Calculated properties

| formula | space group | case | theory | remark | result |
|---|---|---|---|---|---|
| hydroxylated α-Al2O3(0001) termination with 15.3 μ-OH/nm² | - | O atom (in C12H27HfO3; bonded to C and Hf; accepting an H bond from O; O-C 1.41 Å, O-Hf 2.01 Å) of the adsorbed product of the step O-H* + Hf(OtBu)4 → O-Hf(OtBu)3* + tBuOH, adsorbate coverage of 0.73 per nm² | PBEsol ΔSCF on r2SCAN+rVV10 geometries | its lab check passed, but had no case like this; the product may have lower forms | core-level O 1s binding energy (from the vacuum level of the adsorbate-free surface, calibrated to one measured line) 534.51 eV; core-level O 1s binding-energy shift (relative to the substrate's own line) 0.17 eV |
| O_C in the Ti3AlC(001)/m-HfO2(001)/Ti3AlC(001) stack | - | electrode site coordinated to 6 Ti, 2.1 Å in from interface 1, density per area 7.5×10¹³ cm⁻² | HSE06 | one site in one model; run without spin; only its sign was checked against measurements | shift of the electron barrier (positive if the effective work function rises) 0.02 eV |
| one Cl atom replacing one O atom in amorphous In-Ga oxide (In:Ga atomic ratio 1:5) | - | O site originally coordinated by three Ga atoms at 1.84, 1.84 and 1.92 Å | HISS | a learned potential made the glass; not checked against measurements; one site in one model; includes a lasting rearrangement of the glass | reaction energy of filling the O vacancy (negative if favourable) (from ½Cl2, charge 0 when empty and +1 when filled, Fermi level at the conduction band minimum) -1.16 eV; reaction energy of filling the O vacancy (negative if favourable) (from ½Cl2, charge +2 when empty and +1 when filled, Fermi level at the conduction band minimum) -3.86 eV |
| amorphous InGaZnO4 generated with a cooling rate of 3 K/ps | - | In atom (bonded to 6 O; to 5 O without the defect; 3.24 Å from the defect) at interstitial H (charge -1; as H on metal; nearest metals Ga at 1.7 Å, Zn at 1.8 Å, Ga at 2.5 Å, In at 2.9 Å and In at 3.2 Å) | r²SCAN | not checked against measurements; a learned potential made the glass; usually not the lowest form at this charge; without the cell's charged background, about 0.2 eV higher per unit of positive charge; with the core hole its sign may differ | initial-state In 1s binding-energy shift (relative to its element's mean in the defect-free film) -0.17 eV; initial-state In 1s binding-energy shift (relative to the same atom without the defect) 0.09 eV |
| reaction 13/3 Al(C2H5)3(g) + TiBr4(g) → Al3Ti(s) + 4/3 AlBr3(g) + 13 C2H4(g) + 13/2 H2(g) | - | - | r2SCAN+rVV10//rev-vdW-DF2 | this method missed its lab check, putting depositions too far uphill | electronic reaction energy 12.10 eV; reaction free energy with each gas at 1 bar (200 °C) 0.88 eV; reaction free energy with each gas at 1 bar (300 °C) -1.08 eV; reaction free energy with each gas at 1 bar (400 °C) -3.02 eV |
| Si(001)-2×1 with H background coverage around the reaction site and one Ga surface atom at the nearest like site not bonded to that site | - | reaction Cl* + H* → HCl(g) (recombinative desorption) at neighbouring atoms of two dimers in one row (Si-Cl and Si-H), Ga left uncapped by H, simulation cell 2.36 nm² in area | RPBE//r2SCAN+rVV10 | not checked against measurements | reaction energy (to the separated products) 2.75 eV |
| MoN | Pnma | point defect H_{i}, alternative low-energy configuration, H coordinated to 3 Mo and 4 N, 1.73 Å from the closest Mo site of the defect-free lattice | r²SCAN | - | vibrational energy ħω of H in the fixed host (lowest of three modes) 122 meV; vibrational energy ħω of H in the fixed host (middle of three modes) 175 meV; vibrational energy ħω of H in the fixed host (highest of three modes) 203 meV |
| CoCp(CO) adsorbed on Co(0001) | - | - | RPBE//rev-vdW-DF2 | the same calculation in rev-vdW-DF2 missed its lab check | formation energy (against Co(s), CH4(g), H2O(g) and H2(g)) 7.94 eV |
| clean Mo(110) | - | ordered monolayer of the sulfonic acid C8H18O3S (R-SO3H → RSO3* + ½ H2, R = octyl), grafting density 4.09 molecules/nm², 2 per simulation cell | rev-vdW-DF2 | not checked against measurements | reaction energy per molecule (from the uncoated surface and the gas, negative if favourable) -3.07 eV; reaction energy per area (from the uncoated surface and the gas, negative if favourable) -12.6 eV/nm²; work function of the uncoated surface 4.84 eV |
| NbN(110)/w-AlN(0001)/NbN(110) heterostructure under short-circuit boundary conditions | - | 8 cation monolayers, single-domain state, abrupt contacts to rs-NbN strained onto the film | r2SCAN+rVV10 | not checked against measurements | lower principal strain of the electrode to fit the film (positive if tensile) -0.4 %; higher principal strain of the electrode to fit the film (positive if tensile) 1.7 % |
| amorphous In-Zn mixed oxide with a molar In-to-Zn ratio of 1:3 | - | O atom (bonded to 1 In and 4 Zn; 2.91 Å from the defect) at an O vacancy holding two H (charge +2; as one H on metal and a hydroxyl; the missing O was bonded to 1 In and 3 Zn; nearest metals Zn at 2.0 Å, Zn at 2.3 Å, Zn at 2.4 Å, In at 2.4 Å and Zn at 3.2 Å) | LAK on r2SCAN geometries | such values missed their lab check; a learned potential made the glass | quadrupole coupling C_Q of ¹⁷O 1.54 MHz |
| Ti | P63/mmc | Ag migration by the vacancy mechanism, on Ti's site, paired with a vacancy of Ti | r²SCAN | - | magnetic moment of Ag (at the transition state) 0.05 μB; relaxation volume (at the transition state) -5.5 Å³; shortest Ag-Ti distance (at the transition state) 2.60 Å |
| clean Si(001)-(2×1) surface | - | band of the rock of CH3 bonded to Si (mixed with the wag of SiH2 bonded to C and Ge; 2 modes per cell) at the reacting site after the step SiH3CH3(g) → SiH2CH3* + H* (at neighbouring atoms of two dimers in one row (bare Ge and bare Ge)), cell covering 2.4 square nanometres | PBEsol | not checked against measurements; the product may have lower forms; rough, from few k-points | infrared intensity (per cell, summed over both in-plane directions) 250 km/mol |
| organosilicate glass (SiCOH) with CH2 as a quarter of its bridges (modelled as Si32C16O48H32) | - | reaction Si-O + H2 → Si-H + H-O of one molecule with one Si-O bond, at one 1.63 Å bond picked for a low transition state, with the attacked Si bonded to 3 O and 1 C, and the leaving O to 2 Si at an angle of 127° to the bond, with the molecule beside it, before it reacts | r2SCAN+rVV10 | the glass is a bond-switching model | Bader charge of the attacked Si 3.15 e; Bader charge of the leaving O -1.63 e; Bader charge of the molecule's attacking H 0.02 e; Bader charge of the transferred H -0.02 e |
| V_O in amorphous In-Ga-Zn-O (In:Ga:Zn = 3:1:2 at. ratio) | - | 168-atom cell, configuration 6 | r²SCAN | a learned potential made the glass; not checked against measurements; corrected for the glass's own relaxation; a lower path may be missing | long-range migration barrier from the deepest site (charge +2) 1.39 eV |
| aqueous GeH2(OH)-SGeH3 + HCl reaction (Ge–S cleavage, GeS2 cluster model) | - | adduct-free direct pathway, 1 M etchant as a preformed complex, 3 added explicit waters | ωB97M-V/C-PCM//B3LYP-D4 | this method missed its lab check | Gibbs energy of the reactant complex relative to the separated reactants (25 °C) 11.9 kJ/mol; Gibbs energy of the transition state relative to the separated reactants (Ge-Cl forms, Ge-S breaks and H transfer, 25 °C) 61.5 kJ/mol; Gibbs energy of the product complex relative to the separated reactants (25 °C) 22.2 kJ/mol |
| cubic diamond (C) | - | point defect Cl_{C}, spin-1/2 center with charge -2, near-Cs symmetry | r2SCAN on HSE06 geometries | - | net spin on all the C atoms 0.81 electrons; net spin on all the Cl atoms 0.19 electrons |
| In-Ga-Zn oxide (amorphous, 2:3:1 metal atomic ratio) | - | Zn atom (neighbours O at 1.99, 2.00, 2.06, 2.19 and 2.22 Å; nearest metal Zn at 2.76 Å), undefected host, quenched structure no. 2 | r2SCAN ΔSCF | not checked against measurements; a learned potential made the glass | core-level Zn 2p binding-energy shift (relative to its element's mean in the defect-free film) -0.04 eV |
| gaseous SnF(NH2)3 | - | name: triamidofluorotin | ωB97M-V//ωB97X-D3(BJ) | - | change in the cation's energy on relaxing from the neutral's geometry -1.15 eV |
| In-Ga-Zn oxide (amorphous, 1:1:4 metal atomic ratio) | - | In atom (bonded to 6 O; 3.30 Å from the defect) at interstitial H (charge +1; as a hydroxyl; nearest metals Zn at 2.5 Å, In at 2.6 Å, Ga at 2.7 Å, In at 2.8 Å and Zn at 2.9 Å) | r²SCAN | such values missed their lab check, which had only other elements; a learned potential made the glass; the sign means little, as η is near 1 | quadrupole coupling C_Q of ¹¹⁵In 109 MHz; field-gradient asymmetry η 0.92 |
| CH3* on Co/Si-terminated CoSi2(110) | - | - | detailed balance with unit sticking on RPBE//rev-vdW-DF2 | the same calculation in rev-vdW-DF2 missed its lab check on binding energies | log10 of the desorption rate constant in s⁻¹ (200 °C) -1.6; log10 of the desorption rate constant in s⁻¹ (300 °C) 1.5; log10 of the desorption rate constant in s⁻¹ (400 °C) 3.6 |
| [Ru(C3H4N2)(H2O)5]2+ cation in aqueous media | - | octahedral, singlet, ligand bound by 1 ring N, protonated at ring N; ligand, in any protonation state: imidazole | B3LYP-D4/C-PCM with no outer waters | - | bond length from Ru to the ligand's ring N 2.039 Å; shortest bond length from Ru to water 2.138 Å; longest bond length from Ru to water 2.187 Å |
| gaseous Al(NMe3) | - | name: (trimethylamine)aluminium | ωB97M-V//ωB97X-D3(BJ) | - | change in the cation's energy on relaxing from the neutral's geometry -0.05 eV |
| an isolated pair of neutral Nb and Ta atoms | - | lowest electronic state found, classical scattering by the repulsive part of the potential, by centre-of-mass energy | scalar-relativistic ωB97M-V | not checked against measurements | momentum-transfer cross section (at 100 eV) 4.66 Å²; momentum-transfer cross section (at 300 eV) 3.16 Å²; momentum-transfer cross section (at 1000 eV) 1.87 Å²; momentum-transfer cross section (at 3000 eV) 1.05 Å² |
| Sn-doped antipolar orthorhombic Pbca HfO2 with 3.12% of the cation sites occupied by Sn | - | zero pressure, one Hf31SnO64 SQS | r2SCAN+rVV10 | - | effective coordination number of Sn 6.9; mean bond length of Sn 2.128 Å; effective coordination number of Hf 6.9; mean bond length of Hf 2.134 Å; effective coordination number of O 3.5; mean bond length of O 2.132 Å |
| amorphous Si3N4 surface with 4.3 NH2 nm⁻² and 4.3 NH nm⁻² | - | reaction [C5H9O2]* + HfCl4 → Cl* + [C5H9O2]HfCl3 at a full inhibitor layer of pivalic acid (bound by tBuCOOH + NH2* → C5H9O2* + NH3; 3.4 per nm²), less one molecule per cell,, lateral cell area 1.16 nm², under 10 Pa of gas | transition-state theory on optB88-vdW//r2SCAN+rVV10 | not checked against measurements; an unconfirmed saddle; its edge-sharing tetrahedra may be unusually reactive; one patch of a glass that a learned potential made; the slab has a lower form; with estimated vibrations | log10 of the rate constant of the reaction from the adsorbed state in s⁻¹ (250 °C) -4.7 |
| the gas-phase dissociative electron attachment e⁻ + InH3(PMe3) → InH2(PMe3)⁻ + H | - | - | ωB97M-V//ωB97X-D3(BJ) | not checked against measurements | thermochemical threshold energy at 0 K 2.21 eV |
| S substituting for Co at the coincidence interface of Si-terminated CoSi2(111) with β-Si3N4(0001) | - | solute coverage 1 atom per 0.49 nm², 4:1 coincidence cell, 0° rotation, Si3N4 strained -1.2% and -1.2% | RPBE | the same calculation in r2SCAN missed its lab check; an idealized interface, with no sites tried inside the Si3N4; the fracture surfaces are metastable | Rice-Wang change in the work of separation per solute atom (negative if embrittling) (solute on the CoSi2 fracture surface) -1.00 eV |
| wurtzite GaN with Sb on 25% of the cation sites | - | stress-free, one quasi-random Ga36Sb12N48 cell | HSE06 | this method missed its lab check | calculated band gap (counting any defect levels) 1.2 eV |
| 4H-SiC | P63mc | Se on C's site, 4H polytype, hexagonal (h) C site, charge +2 | PBEsol | - | distance from Se to Si (the 3 nearest Si) 2.23 Å; stretching force constant between Se and Si (the 3 nearest Si) 11.5 eV/Å²; distance from Se to Si (the 4th nearest Si) 2.26 Å; stretching force constant between Se and Si (the 4th nearest Si) 10.3 eV/Å² |
| the first transition state in the aqueous cleavage of the Si-Sn bond of SiH2(OH)-SnH3 (a cluster model of SiGeSn) by F⁻ | - | 3 further explicit waters, etchant at 1 mol/L, direct path with no adduct; at this point: Si-F forms and Si-Sn breaks | ωB97M-V/SMD//B3LYP-D4 | - | Si-Sn Wiberg bond order (bond to the leaving group) 0.90; intrinsic atomic orbital charge on the central Si 0.89 e; intrinsic atomic orbital charge on the leaving Sn 0.39 e; Si-F Wiberg bond order (forming bond) 0.14 |
| cyclo[CH2CH2CH2CH2CH2]* → cyclo[CH2CH2CH2CH2CH]* + H* on Al/Rh-terminated RhAl(110) | - | - | RPBE//rev-vdW-DF2 | not checked against measurements | reaction energy (each species adsorbed separately) 0.69 eV |